HSE run on luzonite Ga₃AlAs₄, Ag dopant on an Al site (AgAl), ordered alloy (remark: unreliable, as a larger cell changes the relaxation energy greatly) finished: Franck–Condon relaxation energy on electron trapping by the -1 charge state = 0.16 eV, mean phonon energy ħω for electron capture at q = -1 = 20 meV
r²SCAN run on β-silicon nitride in P6₃/m, #176, Si-on-N antisite defect paired with a Mg dopant on a Si site (SiN–MgSi), 3-fold Si-coordinated N site, mean distance 1.73 Å, total magnetic moment 0 μB for q = +1 and 1 μB for q = 0 (remark: such values missed their lab check) finished: relaxation energy in charge state +1, from the equilibrium geometry of charge state 0 = 0.90 eV, Huang–Rhys factor S for relaxation in charge state +1 from the geometry of charge state 0 = 21, effective vibrational energy ħΩ of the charge +1 state along the +1/0 configuration coordinate = 36 meV, relaxation energy in charge state 0, from the equilibrium geometry of charge state +1 = 0.94 eV, Huang–Rhys factor S for relaxation in charge state 0 from the geometry of charge state +1 = 21, effective vibrational energy ħΩ of the charge 0 state along the +1/0 configuration coordinate = 38 meV
HSE run on 2H-tungsten diselenide in P6₃/mmc, #194, Ti dopant on a W site (TiW), spin-polarized, total moment 0 μB at charge state 0 and 1 μB at charge state -1 (remark: the spin is unsure; such values missed their lab check) finished: relaxation energy in charge state 0, from the equilibrium geometry of charge state -1 = 0.02 eV, Huang–Rhys factor S for relaxation in charge state 0 from the geometry of charge state -1 = 1.5, effective vibrational energy ħΩ of the charge 0 state along the 0/-1 configuration coordinate = 14 meV, relaxation energy in charge state -1, from the equilibrium geometry of charge state 0 = 0.02 eV, Huang–Rhys factor S for relaxation in charge state -1 from the geometry of charge state 0 = 1.1, effective vibrational energy ħΩ of the charge -1 state along the 0/-1 configuration coordinate = 13 meV
DD-r2SCAN run on ferroelectric orthorhombic hafnium oxide, In dopant on a Hf site (InHf), spin-polarized, total moment 1 μB at charge state -2 and 0 μB at charge state -3 (remark: one charge is never the lowest (negative U); the same atoms are lower as another defect; such values missed their lab check) finished: relaxation energy in charge state -2, from the equilibrium geometry of charge state -3 = 1.53 eV, Huang–Rhys factor S for relaxation in charge state -2 from the geometry of charge state -3 = 75, effective vibrational energy ħΩ of the charge -2 state along the -2/-3 configuration coordinate = 17 meV, relaxation energy in charge state -3, from the equilibrium geometry of charge state -2 = 1.41 eV, Huang–Rhys factor S for relaxation in charge state -3 from the geometry of charge state -2 = 52, effective vibrational energy ħΩ of the charge -3 state along the -2/-3 configuration coordinate = 23 meV
HISS run on zinc blende indium phosphide, As dopant on an In site (AsIn), spin-polarized, total moment 0 μB at charge state +2 and 1 μB at charge state +1 (remark: such values missed their lab check) finished: relaxation energy in charge state +2, from the equilibrium geometry of charge state +1 = 0.30 eV, Huang–Rhys factor S for relaxation in charge state +2 from the geometry of charge state +1 = 11, effective vibrational energy ħΩ of the charge +2 state along the +2/+1 configuration coordinate = 26 meV, relaxation energy in charge state +1, from the equilibrium geometry of charge state +2 = 0.30 eV, Huang–Rhys factor S for relaxation in charge state +1 from the geometry of charge state +2 = 12, effective vibrational energy ħΩ of the charge +1 state along the +2/+1 configuration coordinate = 25 meV
HSE run on monoclinic zirconia, Fe dopant on a Zr site (FeZr), spin-polarized, total moment 5 μB at charge state -1 and 4 μB at charge state -2 (remark: such values missed their lab check) finished: relaxation energy in charge state -1, from the equilibrium geometry of charge state -2 = 0.94 eV, Huang–Rhys factor S for relaxation in charge state -1 from the geometry of charge state -2 = 16, effective vibrational energy ħΩ of the charge -1 state along the -1/-2 configuration coordinate = 51 meV, relaxation energy in charge state -2, from the equilibrium geometry of charge state -1 = 0.93 eV, Huang–Rhys factor S for relaxation in charge state -2 from the geometry of charge state -1 = 17, effective vibrational energy ħΩ of the charge -2 state along the -1/-2 configuration coordinate = 49 meV
HISS run on 4H-SiC in P63mc, Si on C's site next to interstitial F, on the quasi-cubic site of C, net spin 0 μB at charge +3 and 1 μB at charge +2 (remark: one charge is never the lowest (negative U); from an extrapolated curve; such values missed their lab check) finished: relaxation energy in charge state +2, from the equilibrium geometry of charge state +3 = 1.63 eV, Huang–Rhys factor S for relaxation in charge state +2 from the geometry of charge state +3 = 38
DD-r2SCAN run on corundum (alumina), vacancy on the O sublattice paired with a Ge dopant on an Al site (VO–GeAl), spin-polarized, total moment 0 μB at charge state -1 and 1 μB at charge state -2 (remark: a lower electronic state was found; such values missed their lab check) finished: relaxation energy in charge state -1, from the equilibrium geometry of charge state -2 = 1.44 eV, relaxation energy in charge state -2, from the equilibrium geometry of charge state -1 = 2.41 eV